InP, Ge at the P position (GeP), in the q = -1 charge state by r²SCAN -> displacement of Ge from the lattice site 0.00 Å